DFT results

adsorbate-free W(110) against non-crystalline Si₃N₄ with 4.3 NH₂ and 4.3 NH per square nanometre, initial uptake of (tert-butylimido)tris(dimethylamido)tantalum after the inhibitor aniline (100 Pa; a layer with a one-molecule gap in each cell wherever it stays), precursor at 10 Pa
functional: transition-state theory on rev-vdW-DF2//r²SCAN+rVV10 (no better than guessing on published processes)
remark: this method missed its lab check on sticking probabilities; first steps on ideal surfaces, not a film's selectivity; one patch of a glass that a learned potential made; the slab has a lower form; this approach missed its lab check on selectivity; uptake on W(110) may be too high
log10[uptake rate on W(110) / uptake rate on Si₃N₄] at 150 °C: 3.4